First-principles data

Fe13Ir3 in P4/mmm | DFT (LDA) | magnetic moment 2.2 μ_B/atom
TiMn2O6 in P-31m, #162 | DFT-r2SCAN (remark: not the ground state) | magnetic moment 0.7 μ_B/atom
VO2 in Pbca, #61 | BEEF-vdW | magnetic moment 0.3 μ_B/atom
Ti2NiAl3, (10-10) slab, about 9 Å thick (on the ordered crystal's own axes), with Cu for the outermost Al | HSE12 | magnetic moment 0.6 μ_B/atom
Co5GaBC in Imm2, #44 | DFT-r2SCAN | magnetic moment 0.6 μ_B/atom
Fe3Ga, (10-10) slab, about 13 Å thick, with Ti for the outermost Fe | DFT-r2SCAN (remark: doubtful) | magnetic moment 1.5 μ_B/atom
(100) Ir2CoNi surface in I-4m2, #119, 5.4 Å film | DFT-HSE06 | magnetic moment 0.9 μ_B/atom
CmCl3 in P63/m, (0001) surface, 10.3 Å film | HISS | magnetic moment 1.8 μ_B/atom
Co3NiO8 in R-3m, sheet, 2 layers | DFT-r2SCAN | magnetic moment 0.2 μ_B/atom
(110) FeBi2F8 surface in C2/m, #12, 11.5 Å film | DFT-r2SCAN | magnetic moment 0.4 μ_B/atom
(110) TiAu2Cu surface in P4/mmm, #123, 6.3 Å film | DFT-r2SCAN (remark: doubtful) | magnetic moment 0.3 μ_B/atom
Ti5Co4Cu in P4/mmm, #123 | DFT (LDA) | magnetic moment 0.1 μ_B/atom
(100) Pu2Ni2In surface in P4/mbm, #127, 10.6 Å film | DFT-r2SCAN (remark: not the ground state) | magnetic moment 2.1 μ_B/atom
Y2CoZn in P4/mmm, (110) surface, 4.8 Å film | HSEsol | magnetic moment 0.2 μ_B/atom
Ti2VIr in Fm-3m, #225 | WC | magnetic moment 0.4 μ_B/atom
(001) Mg4Co surface in C2/c, #15, 15.6 Å film | rMS-RPBEl | magnetic moment 0.2 μ_B/atom
MnPt6Ni5 in P2/m, #10 | DFT-PBEsol | magnetic moment 0.6 μ_B/atom
MnPt5 in Cmmm, #65 | DFT-PBEsol | magnetic moment 0.7 μ_B/atom
NbMn2S6 in C2/m, sheet, 1 layer | r²SCAN+D3(BJ) | magnetic moment 0.6 μ_B/atom
MoFe4 in I4/m, (110) surface, 9.0 Å film | DFT-PBEsol | magnetic moment 1.8 μ_B/atom
(101) ErAu4 surface in I4/m, #87, 3.5 Å film | DFT-PBEsol | magnetic moment 0.5 μ_B/atom
RhCo2NiAl4 in R-3m, #166 | DFT (LDA) | magnetic moment 0.1 μ_B/atom
(100) Co3B surface in Pnma, #62, 10.2 Å film | r²SCAN+rVV10 | magnetic moment 1.1 μ_B/atom
Fe5Pt3Pd2 in P4/mmm, #123 | MGGAC | magnetic moment 1.7 μ_B/atom
(101) Co4PdAl5 surface in P4/mmm, #123, 5.5 Å film | DFT-r2SCAN | magnetic moment 0.4 μ_B/atom
Fe4Co3, (001) film, about 10 Å thick ({100} on the underlying cubic axes), with Mn for the outermost Fe | MS-B86bl | magnetic moment 2.7 μ_B/atom
(010) Fe5NiAl6 surface in Cmmm, #65, 6.0 Å film | DFT-PBEsol | magnetic moment 0.7 μ_B/atom
(101) ReCr2O6 surface in P42/mnm, #136, 8.0 Å film | vdW-DF-C09 | magnetic moment 0.8 μ_B/atom
(110) Co2NiCu2 surface in I4mm, #107, 3.5 Å film | DFT-r2SCAN | magnetic moment 0.9 μ_B/atom
Sc3Ru2Ir, (10-10) slab, about 8 Å thick ({211} on the underlying cubic axes), with Co for the outermost Ir | DFT-PBEsol | magnetic moment 0.1 μ_B/atom
(110) RuFeIr4 surface in Pmmm, #47, 6.5 Å film | TASK | magnetic moment 0.5 μ_B/atom
MoCo3 in Pmmn, (100) surface, 4.0 Å film | DFT-PBEsol | magnetic moment 0.6 μ_B/atom